Computed values

LiCu2BP2O8(OH)2 (space group P212121) by r²SCAN+U -> B quadrupolar coupling constant CQ (absolute value) 0.205 MHz, B NQR frequency ν_NQR (highest line) 0.107 MHz
Zn₅Cu₂La (space group Immm) by r²SCAN -> Cu quadrupolar coupling constant CQ (absolute value) 4.52 MHz, Cu NQR frequency ν_NQR (highest line) 2.29 MHz
GaCaBaF₇ (space group P2/c) by r²SCAN -> Ga quadrupolar coupling constant CQ (absolute value) 5.23 MHz, Ga NQR frequency ν_NQR (highest line) 2.88 MHz
Bi₂Ca₃Sb (space group P6₃/mcm) by r²SCAN+rVV10 -> Bi quadrupolar coupling constant CQ (absolute value) 952 MHz, Bi NQR frequency ν_NQR (highest line) 159 MHz, EFG tensor eigenvalue Vzz for Sb 49.1 ×10²¹ V/m², electric field gradient asymmetry η at the antimony nucleus 0.00, Sb quadrupolar coupling constant CQ (absolute value) 645 MHz, Sb NQR frequency ν_NQR (highest line) 193 MHz
CrSbTe (space group P2₁3) by r²SCAN -> Sb quadrupolar coupling constant CQ (absolute value) 619 MHz, Sb NQR frequency ν_NQR (highest line) 186 MHz, EFG tensor eigenvalue Vzz for Te 27.8 ×10²¹ V/m², electric field gradient asymmetry η at the tellurium nucleus 0.00
NbTaGe₄ (space group C2/m) by r²SCAN -> Nb quadrupolar coupling constant CQ (absolute value) 16.8 MHz, Nb NQR frequency ν_NQR (highest line) 2.80 MHz
Ir₂TaTiLa (space group I4̄m2) by r²SCAN -> Ti quadrupolar coupling constant CQ (absolute value) 27.3 MHz, Ti NQR frequency ν_NQR (highest line) 5.84 MHz, EFG tensor eigenvalue Vzz for Ta 20.3 ×10²¹ V/m², electric field gradient asymmetry η at the tantalum nucleus 0.00, Ta quadrupolar coupling constant CQ (absolute value) 1556 MHz, Ta NQR frequency ν_NQR (highest line) 334 MHz
Cu₂BaSiS₄ (space group I222) by r²SCAN -> Cu quadrupolar coupling constant CQ (absolute value) 51.6 MHz, Cu NQR frequency ν_NQR (highest line) 25.8 MHz, EFG tensor eigenvalue Vzz for Si 0.056 ×10²¹ V/m², electric field gradient asymmetry η at the silicon nucleus 0.96, EFG tensor eigenvalue Vzz for S 9.52 ×10²¹ V/m², electric field gradient asymmetry η at the sulfur nucleus 0.65
ZnVTi₂C (space group P4/mmm) by r²SCAN -> V quadrupolar coupling constant CQ (absolute value) 16.4 MHz, V NQR frequency ν_NQR (highest line) 3.51 MHz, EFG tensor eigenvalue Vzz for Zn 0.55 ×10²¹ V/m², electric field gradient asymmetry η at the zinc nucleus 0.48, Zn quadrupolar coupling constant CQ (absolute value) 1.62 MHz, Zn NQR frequency ν_NQR (highest line) 0.467 MHz
ytterbium nickel borocarbide (space group I4/mmm) by r²SCAN -> B quadrupolar coupling constant CQ (absolute value) 1.31 MHz, B NQR frequency ν_NQR (highest line) 0.654 MHz, EFG tensor eigenvalue Vzz for C -1.75 ×10²¹ V/m², electric field gradient asymmetry η at the carbon nucleus 0.00
ZnAgPdCa (space group R3m) by r²SCAN -> Zn quadrupolar coupling constant CQ (absolute value) 20.8 MHz, Zn NQR frequency ν_NQR (highest line) 6.24 MHz
AmAlSrO₄ (space group I4mm) by r²SCAN -> Al quadrupolar coupling constant CQ (absolute value) 5.63 MHz, Al NQR frequency ν_NQR (highest line) 1.68 MHz
DyNiGe (space group Pnma) by r²SCAN -> Ge quadrupolar coupling constant CQ (absolute value) 30.9 MHz, Ge NQR frequency ν_NQR (highest line) 5.12 MHz
AuNiMg₂ (space group P4/mmm) by r²SCAN -> Ni quadrupolar coupling constant CQ (absolute value) 2.44 MHz, Ni NQR frequency ν_NQR (highest line) 1.22 MHz
Ga₂Ni₉As (space group P4/mmm) by r²SCAN -> As quadrupolar coupling constant CQ (absolute value) 16.5 MHz, As NQR frequency ν_NQR (highest line) 8.25 MHz
La2ScPd2 (space group P4/mbm) by r²SCAN -> Sc quadrupolar coupling constant CQ (absolute value) 5.58 MHz, Sc NQR frequency ν_NQR (highest line) 1.20 MHz, EFG tensor eigenvalue Vzz for Pd 8.15 ×10²¹ V/m², electric field gradient asymmetry η at the palladium nucleus 0.84, Pd quadrupolar coupling constant CQ (absolute value) 130 MHz, Pd NQR frequency ν_NQR (highest line) 35.3 MHz
V₂GdLaO₈ (space group I4̄m2) by r²SCAN -> Gd quadrupolar coupling constant CQ (absolute value) 40.7 MHz, Gd NQR frequency ν_NQR (highest line) 20.4 MHz
VBaLiF₆ (space group C2) by r²SCAN+U -> Ba quadrupolar coupling constant CQ (absolute value) 47.0 MHz, Ba NQR frequency ν_NQR (highest line) 23.5 MHz, EFG tensor eigenvalue Vzz for V 7.55 ×10²¹ V/m², electric field gradient asymmetry η at the vanadium nucleus 0.78, V quadrupolar coupling constant CQ (absolute value) 9.49 MHz, V NQR frequency ν_NQR (highest line) 1.90 MHz
InCoMg₄ (space group Immm) by r²SCAN -> In quadrupolar coupling constant CQ (absolute value) 124 MHz, In NQR frequency ν_NQR (highest line) 20.0 MHz
AlCoLiF₆ (space group P4₂nm) by r²SCAN+U -> Co quadrupolar coupling constant CQ (absolute value) 102 MHz, Co NQR frequency ν_NQR (highest line) 21.7 MHz, EFG tensor eigenvalue Vzz for Al 0.40 ×10²¹ V/m², electric field gradient asymmetry η at the aluminum nucleus 0.93, Al quadrupolar coupling constant CQ (absolute value) 1.43 MHz, Al NQR frequency ν_NQR (highest line) 0.384 MHz
Al₅InSr₃Ba₂ (space group P6̄m2) by r²SCAN -> In quadrupolar coupling constant CQ (absolute value) 87.2 MHz, In NQR frequency ν_NQR (highest line) 14.5 MHz
In₂Cu₂SeS₃ (space group C2) by r²SCAN -> In quadrupolar coupling constant CQ (absolute value) 11.9 MHz, In NQR frequency ν_NQR (highest line) 1.84 MHz, EFG tensor eigenvalue Vzz for Se -16.7 ×10²¹ V/m², electric field gradient asymmetry η at the selenium nucleus 0.40
Mn₂BiCsI₈ (space group R3̄) by r²SCAN+U+rVV10 -> Bi quadrupolar coupling constant CQ (absolute value) 0.563 MHz, Bi NQR frequency ν_NQR (highest line) 0.094 MHz, EFG tensor eigenvalue Vzz for Mn -2.74 ×10²¹ V/m², electric field gradient asymmetry η at the manganese nucleus 0.00, Mn quadrupolar coupling constant CQ (absolute value) 21.9 MHz, Mn NQR frequency ν_NQR (highest line) 6.56 MHz
AuAg₂FrS₂ (space group C2/m) by r²SCAN+rVV10 -> S quadrupolar coupling constant CQ (absolute value) 6.91 MHz, S NQR frequency ν_NQR (highest line) 3.87 MHz